compound  space group  case  functional  result  observed
MgTl2ZnF6  P4/mmm  In substituting for Tl, x_In = 25%  DFT-LDA  theoretical widest band gap in the vicinity of the Fermi level 2.718 eV; theoretical highest occupied to lowest unoccupied eigenvalue gap 2.718 eV  -
Na2YAgI6  R3  neutral vacancy on the I sublattice (3-fold site), supercell of 30 atoms  r2SCAN meta-GGA  mean radial displacement of the defect's first coordination shell (positive outward) 0.400 angstrom; displacement d_max of the most displaced host atom 1.984 angstrom  -
WTe2  Pnma  -  r²SCAN+D3(BJ)  ΔH_f -0.1 eV atom⁻¹  WTe2 (Pmn21): formation enthalpy = -38 kJ/mol, or -0.131 eV/atom (single crystal, 298.15 K, fluorine combustion calorimetry)
Cd5S2Se2Te(010) slab  Cm  film thickness 8.6 Å  SCAN+rVV10  EA 4.2 eV  -